First-principles data

gaseous TeBr, name: tellurium monobromide; binary-encounter-Bethe (BEB) theory on G0W0 levels//ωB97X-D3(BJ) (remark: this method missed its lab check); peak value of the total electron ionisation cross-section Q_ion 10.1 Å²
amorphous Ga2O3 (a-Ga2O3), Ga atom (with a share of the trapped electrons; neighbours O at 1.90, 1.96 and 1.97 Å; nearest metal Ga at 2.73 Å; 1.25 Å from the defect) at an O vacancy (charge 0; the missing O was bonded to 4 Ga; nearest metals Ga at 1.2 Å, Ga at 1.7 Å, Ga at 2.2 Å, Ga at 2.5 Å and Ga at 3.5 Å); r²SCAN ΔSCF (remark: not checked against measurements; a learned potential made the glass); Ga 2p XPS binding energy shift vs. the mean over Ga atoms in the defect-free film -0.55 eV
CH3OH* → CH3O* + H* on Cp-precovered Ru(0001) (1.9 Cp/nm²), surface cell area 1.59 nm²; harmonic transition-state theory on RPBE//rev-vdW-DF2 (remark: the reactant is unbound in this method, so this means little); log10 k_fwd (s⁻¹) at 200 °C 9.2; log10 k_fwd (s⁻¹) at 300 °C 9.8; log10 k_fwd (s⁻¹) at 400 °C 10.2
initially bare rutile TiO2(110), after replacing 0.9 O per nm² by S, 1.15 nm² surface cell; r²SCAN+rVV10 (remark: from a provisional projection; sensitive to the slab's thickness); bond-averaged S-Ti ICOHP for added S atoms with Ti coordination number 2 -4.31 eV; ⟨ICOBI⟩(S–Ti), added S, CN_Ti = 2 1.01
a-SiO2 carrying 1.4 free OH nm⁻², ligand transfer O* + WOF4 → O-WOF3* + F*, which hands F to a top Si atom (originally bonded to 4 O), 1.45 nm² surface cell; r²SCAN+rVV10 (remark: not checked against measurements; a higher saddle may lie on the way; one patch of a glass that a learned potential made; the site is in a strained three-membered ring; the surface is metastable, as it has a lower form); forward activation barrier starting from the adsorbed reactant 0.89 eV; transition state energy with respect to the separated reactants -0.22 eV; transition-state energy relative to the final state, E_TS − E_FS 1.89 eV; overall barrier (largest rise from any state to a later one) 0.89 eV
cleavage of SiH2(NH2)-H at its Si-H bond by the OH⁻ anion in water, a cluster model of hydrogen-rich nitride or polysilazane, 3 additional explicit water molecules, 1 M etchant, associative mechanism; DLPNO-CCSD(T)/CBS//B3LYP-D4 plus ωB97M-V/SMD solvation (remark: this method missed its lab check; the change with temperature is unreliable); log10 of the Eyring rate constant per bond (s⁻¹) at 80 °C and 1 M etchant 4.2
amorphous indium-gallium oxide (1:5 In:Ga), O atom (bonded to 1 In and 2 Ga; to 2 In and 1 Ga without the defect; 3.46 Å from the defect) at interstitial H (charge -1; as a hydroxyl; nearest metals Ga at 2.4 Å, In at 2.6 Å, Ga at 2.6 Å, Ga at 2.9 Å and In at 3.2 Å); r2SCAN meta-GGA (remark: not checked against measurements; a learned potential made the glass; metals trap two of the electrons, and in HSE06 such forms are almost never as stable as charge +1; includes a lasting rearrangement of the glass; without the cell's charged background, about 0.2 eV higher per unit of positive charge; with the core hole its sign may differ); initial-state ΔBE(O 1s) vs. the O mean in the defect-free film -0.78 eV; initial-state ΔBE(O 1s) vs. the same atom without the defect -0.60 eV
Cu (copper) in Fm-3m, randomly distributed Zn_Cu substitutional defects, 5.8 defects per 100 lattice sites; r²SCAN on PBEsol geometries; approx. Cu share of PDOS(E_F) 96 %; approx. Zn share of PDOS(E_F) 4 %
AlN (aluminum nitride), V_N–Zr_Al center, charge 0, spin 1, about Cs symmetry, nucleus: Zr with 4 N at 2.10 to 2.86 Å, part of the defect and with the most spin; DD-PBE0 on HSE06 geometries (remark: hardly checked against measurements for such a metal; much of the isotropic part may be the PAW potential's error; the isotropic part is numerically unsure by about 3 MHz; the orbital term is left out, and may be large; the isotropic part lacks core polarization); a_iso(⁹¹Zr) 16.4 MHz
reaction NiCp2* → Ni(Cp)* + (Cp)* on Ni/Si-terminated NiSi(111) precovered with 7.8 Ni per nm², surface cell area 1.54 nm²; RPBE//rev-vdW-DF2 (remark: the top lies below the separated reactants or products); transition-state energy referenced to the vapour-phase reactant -1.05 eV
interstitial H near the pseudomorphic Al0.5Ga0.5N/GaN(0001) interface, 2.6 Å into the Al0.5Ga0.5N from interface 2, the N face, (000-1), of GaN against Al0.5Ga0.5N, bonded to 1 Ga + 1 N at charge +1, bonded to 1 Al + 2 Ga at charge -1; r2SCAN meta-GGA (remark: one site in one model; the same calculation in HSE06 missed its lab check); +1/-1 CTL relative to the GaN VBM 2.08 eV
amorphous In-Ga-Zn oxide (In:Ga:Zn = 1:3:6), metal atom (of those within 4 Å) whose 1s level changes most at an O vacancy (charge +2); LAK ΔSCF on r²SCAN geometries (remark: not checked against measurements; a learned potential made the glass; some sites aren't minima in HSE06; some sites include a lasting rearrangement of the glass); 1σ of the Zn 2p CLS (N = 24 sites with Zn as that atom) 0.43 eV